Calculated properties

Compound, Space group, System, Method, Result
triclinic AgGaCl3Br, P1, "+2% [100] uniaxial strain, lateral dimensions fixed", HSE, avg. NN distance rNN 2.294 Å; shortest Cl–X distance (X in the first shell) 2.193 Å; distance from chlorine to the furthest atom in its first coordination sphere 2.197 Å
orthorhombic In2STe2, Imm2, -, r²SCAN, avg. NN distance rNN 2.582 Å; cell parameter a 4.394 Å; unit-cell edge length b 12.79 Å; mean distance between the In site and its first-shell neighbors 2.421 Å
chalcopyrite ZnSnN2, I-42d, "+1% biaxial strain in the (001) plane, other dimensions held", HSE, avg. NN distance rNN 2.072 Å; shortest N–X distance (X in the first shell) 2.070 Å; distance from nitrogen to the furthest atom in its first coordination sphere 2.079 Å
HgCd2S2Te, P3m1, on the lattice of HgZn2S2Te, r²SCAN, avg. NN distance rNN 2.475 Å; average nearest-neighbor distance at the 4-coordinate Cd site 2.500 Å